DFT results

Within rev-vdW-DF2, the reaction cyclo[CCCH2CH2CCCH2CH]* + O* → cyclo[CCCH2CHCCCHCH2]* + OH* on Rh(211) (remark: this method missed its lab check) is found to have an activation barrier from the separately adsorbed reactants of 1.38 eV.
Within LC-ωPBE-D3(BJ)/SMD//B3LYP-D4, water-induced Si–Ge bond scission in aqueous SiH2F-GeH3 (a molecular model of SiGe) (associative route in pure H₂O, 3 explicit waters in addition to the reactants) (remark: this method missed its lab check) is found to have a Gibbs energy of the reactant complex relative to the separated reactants (25 °C) of 20.8 kJ/mol, a Gibbs energy of the first intermediate relative to the separated reactants (adduct, 25 °C) of 63.6 kJ/mol, a Gibbs energy of the second transition state relative to the separated reactants (Si-Ge breaks, 25 °C) of 88.2 kJ/mol, a Gibbs energy of the second intermediate relative to the separated reactants (with the bond broken and a new group on the center, 25 °C) of 74.6 kJ/mol, a Gibbs energy of the third transition state relative to the separated reactants (2 H transfers, 25 °C) of 70.4 kJ/mol and a Gibbs energy of the product complex relative to the separated reactants (25 °C) of -72.8 kJ/mol.
the formation of [Bi(HO2)2(H2O)4]⁺ from [Bi(H2O2)(OH)(H2O)4]²⁺ and HO2⁻ with release of H2O in aqueous solution (ligand, in any protonation state: peroxide) was studied in LC-ωPBE-D3(BJ)/SMD//B3LYP-D4 with no outer waters (remark: the same calculation in ωB97M-V/SMD missed its lab check; the method's mean absolute error on like measurements is 8.8 log units), where its log10 of the binding constant at 25 °C equals 16.6.
missing O atom near the interface of a GeO2 film on Ge(001) (3.5 Å from interface 2 in a-GeO2, coordinated by 2 Ge) was studied in TASK (remark: one site in one model; one charge is only metastable; the same calculation in HSE06 missed its lab check), where its transition level above valence band of Ge (+2/+1) equals -0.98 eV, its transition level above valence band of Ge (+2/0) equals -1.26 eV, its transition level above valence band of Ge (+1/0) equals -1.55 eV, its transition level above valence band of Ge (0/-1) equals 0.76 eV and its transition level above valence band of Ge (-1/-2) equals 1.30 eV.
Within G0W0@r²SCAN + r²SCAN relaxation energies, argon in an interstitial position in C (space group Fd-3m, No. 227) (remark: the carriers may be the host's own; a lower state may be missing; the host's gap may be too narrow; not converged with the cell's size; not checked against measurements) is found to have a transition level above valence band (+1/0) of 1.73 eV.
Within rev-vdW-DF2, a single W adatom on bare wurtzite ZnO(10-10) (without surface reaction) (remark: the same calculation in r2SCAN+rVV10 missed its lab check; rests on an intact structure that is metastable against reacting with the surface) is found to have a binding energy against the free atom (positive if bound) of 2.98 eV.
the gas-phase reaction Si(NSi2H6)(OMe)3 → Si(OMe)3 + NSi2H6 (NSi2H6: disilylamido) was studied in a collision-limit estimate on r²SCAN-D4//PBE0-D3(BJ) (remark: not checked against measurements), where its log10 of an upper bound on the high-pressure rate constant in s⁻¹ (200 °C) equals -32.2, its log10 of an upper bound on the high-pressure rate constant in s⁻¹ (300 °C) equals -23.1 and its log10 of an upper bound on the high-pressure rate constant in s⁻¹ (400 °C) equals -16.6.
Within PBEsol ΔSCF on r²SCAN+rVV10 geometries, an O atom (in C2H4O2; bonded to H and C) of reacted acetic acid (inserted into a surface Si-Si bond) on Si(100)-(2×1) with every dimer capped by one NH2 and one H, the NH2 groups aligned on one side of the row (adsorbed at an areal density of 0.85/nm²) (remark: not checked against measurements; other products may be lower) is found to have a core-level O 1s binding-energy shift (relative to O bonded to H and C in gaseous AcOH) of -3.27 eV.
Within CCSD(T)//ωB97X-D3(BJ), the reaction AsHF2(g) → AsHF(g) + F(g) (remark: not checked against measurements) is found to have a bond dissociation energy at 0 K of 4.66 eV.
Within HISS, F on O's site in amorphous InGaZnO4 of low density (5.53 g/cm³) (at an O site originally bonded to Ga at 1.81 Å, Zn at 1.92 Å, In at 2.13 Å, Fermi level at the conduction band minimum, against ½F2 and ½O2) (remark: a learned potential made the glass; not checked against measurements; one site in one model) is found to have a formation energy (charge +1) of -0.03 eV and a formation energy (charge -1) of 0.02 eV.
Within PBE0-D3(BJ)//ωB97X-D3(BJ), the gas-phase dissociation TiF4(SMe2) → TiF3(SMe2) + F (remark: not checked against measurements) is found to have a bond dissociation energy at 0 K of 5.30 eV.
Within RPBE//rev-vdW-DF2, an adlayer of CN on N/Ti-terminated TiN(100) (1.07 nm² cell) (remark: not checked against measurements) is found to have a mean formation energy per adsorbate (0.9 per nm², against CH4(g), NH3(g) and H2(g)) of 2.74 eV, a mean formation energy per adsorbate (1.9 per nm², against CH4(g), NH3(g) and H2(g)) of 2.84 eV, a mean formation energy per adsorbate (2.8 per nm², against CH4(g), NH3(g) and H2(g)) of 2.93 eV, a mean formation energy per adsorbate (3.7 per nm², against CH4(g), NH3(g) and H2(g)) of 3.04 eV, a mean formation energy per adsorbate (4.7 per nm², against CH4(g), NH3(g) and H2(g)) of 3.14 eV and a mean formation energy per adsorbate (5.6 per nm², against CH4(g), NH3(g) and H2(g)) of 3.23 eV.
oxygen vacancy in amorphous In–Ga–Zn–O (In:Ga:Zn = 1:2:1) (structure 7, 171 atoms per cell) was studied in HISS + transition-state theory with r²SCAN prefactors (remark: a learned potential made the glass; not checked against measurements), where its log10 of the defect's diffusivity in cm²/s (at 100 °C, Fermi level at the conduction band minimum, with trapping at charge 0) equals -33.7, its log10 of the defect's diffusivity in cm²/s (at 200 °C, Fermi level at the conduction band minimum, with trapping at charge 0) equals -26.7, its log10 of the defect's diffusivity in cm²/s (at 300 °C, Fermi level at the conduction band minimum, with trapping at charge 0) equals -22.1 and its log10 of the defect's diffusivity in cm²/s (at 400 °C, Fermi level at the conduction band minimum, with trapping at charge 0) equals -18.9.
Within r2SCAN, Mo occupying Si sites at the coincidence-lattice interface of tetragonal MoSi2(110) against Ta-terminated TaN(0001) (WC structure) (antisite at the most stable site, one per 0.71 nm², 4:9 coincidence cell, 0.1° rotation, TaN strained by 2.8% and 2.5%) (remark: an idealized interface, with no sites tried inside the TaN) is found to have a shortest Mo-Si distance from the antisite atom of 2.56 Å, a shortest Mo-Ta distance from the antisite atom of 2.65 Å, a shortest Mo-Mo distance from the antisite atom of 2.68 Å, a Bader charge of the Mo antisite atom of 0.01 e, a Hirshfeld magnetic moment of the Mo antisite atom of 0.00 μB and a Voronoi volume of the Mo antisite atom of 14.8 Å³.
the gas-phase reaction Al(CH3)ClF → AlCl + CH3F was studied in optB88-vdW//PBE0-D3(BJ) (remark: not checked against measurements), where its reaction enthalpy at 298 K equals 325.0 kJ/mol.
Within RPBE on r²SCAN geometries, aluminum on a lattice site in Mo (space group Im-3m, No. 229) (remark: not checked against measurements) is found to have a solution energy (against bulk Al) of -0.56 eV.
near-interface Hf_In plus H in an a-HfO2/a-In2O3 stack (depth in a-In2O3 = 3.0 Å, relative to interface 1) was studied in r2SCAN (remark: one site in one model; shallow levels aren't counted; includes a wider rearrangement of the stack), where its stable charge with the Fermi level at the VBM of amorphous In2O3 equals 4 e and its stable charge with the Fermi level at the CBM of amorphous In2O3 equals 2 e.
gaseous LaI3 (name: lanthanum triiodide) was studied in ωB97X-D3(BJ), where its zero-point energy equals 0.042 eV.
A vacancy of O next to interstitial H in monoclinic ZrO2 (space group P21/c) (charge -2, spin 1/2, on the O site with 4 Zr at a mean 2.21 Å, about C1 symmetry, nucleus: O with 3 Zr at 2.05 to 2.15 Å, 5.19 Å from the atom with the most spin) was studied in HSE06, where its principal ¹⁷O hyperfine value (smallest in size) equals -6.93 MHz, its principal ¹⁷O hyperfine value (middle in size) equals -7.09 MHz, its principal ¹⁷O hyperfine value (largest in size) equals -10.0 MHz and its core-polarization part of the isotropic ¹⁷O hyperfine coupling equals 0.44 MHz.
A pair made of substitutional boron on the silicon site and an oxygen-site vacancy in α-quartz SiO2 (space group P3221, No. 154) (ground-state structure at each charge state q) was studied in DD-r²SCAN (remark: the pair may not be bound; not checked against measurements), where its lowest principal value of the elastic dipole (positive if it expands the crystal) (charge -1, Fermi level at the valence band top) equals -13.8 eV, its middle principal value of the elastic dipole (positive if it expands the crystal) (charge -1, Fermi level at the valence band top) equals -2.8 eV and its highest principal value of the elastic dipole (positive if it expands the crystal) (charge -1, Fermi level at the valence band top) equals 0.6 eV.
Within scalar-relativistic r²SCAN, a neutral He atom interacting with a neutral Mn atom in vacuum (lowest state found, a positive value means Mn is the positive end of the dipole) is found to have a dipole moment (1.2 Å apart) of -2.50 D, a dipole moment (1.3 Å apart) of -2.57 D, a dipole moment (1.4 Å apart) of -2.59 D, a dipole moment (1.5 Å apart) of -2.57 D, a dipole moment (1.6 Å apart) of -2.50 D and a dipole moment (1.8 Å apart) of -2.24 D.
The reaction Ga-O + H2O → Ga-OH + H-O of one molecule with one Ga-O bond in amorphous phase of Ga2O3 (one site picked for a low-lying product, d(Ga–O) = 1.79 Å, ∠Ga–O–Ga = 103°, attacked Ga bound to 4 O, leaving O to 2 Ga) was studied in r²SCAN on r²SCAN+rVV10 geometries (remark: barely checked against measurements; a learned potential made the glass; other bonds change too; probably about 0.2 eV too low, to judge by coupled cluster on molecules; the search is unsure in glasses with a metal; the attacked bond doesn't fully break), where its transition-state energy (relative to the free gas and the empty glass) equals -0.14 eV.
Cu on Al's site in alpha-Al2O3 (space group R-3c) (charge -1, spin 1/2, about C1 symmetry, nucleus: Cu with 6 O at 1.92 to 2.16 Å, part of the defect and with the most spin) was studied in PBEsol on HSE06 geometries (remark: transition-metal guests' couplings missed their lab check; much of the isotropic part may be the PAW potential's error; the orbital term is left out, and may be large), where its isotropic ⁶³Cu hyperfine coupling a equals -182 MHz.
Within PBEsol + Boltzmann transport with a constant relaxation time, YIr4B4 (space group P42/n, No. 86) (r2SCAN lattice parameters and atomic positions) (remark: the same calculation in r2SCAN missed its lab check on Hall coefficients for a constant mean free path; so anisotropic that a polycrystal's value can lie far from the mean) is found to have an ordinary weak-field Hall coefficient at 295 K (negative if electron-like) (field along a) of 4.13 ×10⁻¹⁰ m³/C, an ordinary weak-field Hall coefficient at 295 K (negative if electron-like) (field along c) of 0.804 ×10⁻¹⁰ m³/C and an ordinary weak-field Hall coefficient at 295 K (negative if electron-like) (averaged over directions) of 3.02 ×10⁻¹⁰ m³/C.
Within ωB97X-D3(BJ), the reactant-side complex (C6H5NH2 + SiCl(OSiH3)3 → HCl + Si(OSiH3)3(NHC6H5), gas phase) (singlet; second reactant: a molecular model of a chloride; surface modeled: silica) is found to have an entropy at 298 K and 1 bar relative to the separated reactants of -198.5 J/(mol K) and a total Hirshfeld charge on the first reactant's atoms of 0.10 e.
a substrate-free Hf0.5Zr0.5O2 film with a thickness of 6 cation layers, cut parallel to the (111) plane of the polar Pca21 crystal (polar axis: c, ordering: alternate Hf and Zr planes, adsorbates per 45 Å²: 1 OH⁻ on positive face, 1 H⁺ on negative face) was studied in one-shot HSE06 on r²SCAN+rVV10 orbitals and geometries (remark: this method missed its lab check; sensitive to the arrangement of H; the k-mesh can miss a band edge), where its ionisation energy (from the bulk band edge, polarization's positive face) equals 7.78 eV and its ionisation energy (from the bulk band edge, polarization's negative face) equals 7.14 eV.
Within rev-vdW-DF2, dissociation of adsorbed AlClF into AlCl* and F* on Al-terminated Al3Ti(110) (remark: this method puts whole depositions too far uphill) is found to have a reaction energy (each species adsorbed separately) of 0.49 eV.
MnCp2 adsorbed on bare Cu(111) (adsorbed as the whole molecule, 1.14 per square nanometre) was studied in r²SCAN+rVV10, where its net Bader charge on the adsorbate equals 0.09 e, its work function change on adsorption equals -1.27 eV and its magnitude of the adsorbate's Hirshfeld spin moment equals 1.12 μB.
F interstitial at the coincidence-site-lattice interface between Al3Sc(111) and Ta-terminated TaN(0001) with the WC structure (one solute atom per 0.87 nm², with TaN strained -1.6% and -1.6% to fit a 1:4 surface-cell match at 0° rotation) was studied in PBEsol (remark: not checked against measurements; an idealized interface, with no sites tried inside the TaN), where its segregation energy from an interstitial site in bulk Al3Sc (negative if bound) (most stable site) equals -0.24 eV.
MoO(NH)(OH)Cl2* dissociation to MoO(NH)Cl2* + OH* on β-Mo2N(001) (Mo/N termination) was studied in harmonic transition-state theory on optB88-vdW//rev-vdW-DF2 (remark: the same calculation in rev-vdW-DF2 missed its lab check on barriers), where its log10 of the forward rate constant in s⁻¹ (200 °C) equals 6.9, its log10 of the forward rate constant in s⁻¹ (300 °C) equals 7.9, its log10 of the forward rate constant in s⁻¹ (400 °C) equals 8.7 and its log10 of the backward rate constant in s⁻¹ (300 °C, per site at unit coverages) equals 5.0.
Within PBE0-D3(BJ)//ωB97X-D3(BJ), I⁺ fragment ion production via e⁻ + SnClI2 → SnClI + I⁺ + 2e⁻ in the gas phase (remark: not checked against measurements) is found to have a thermochemical threshold energy at 0 K of 11.40 eV.
a Si dangling bond (backed by two Si and one O) with P in place of the Si near the interface of HfO2 on Si(001) (distance from interface 1 0.5 Å, within Si, upper (001) face adjoining HfO2) was studied in r2SCAN (remark: one site in one model; one charge is only metastable; the same calculation in HSE06 missed its lab check), where its transition level above valence band of Si (0/-1) equals 0.84 eV.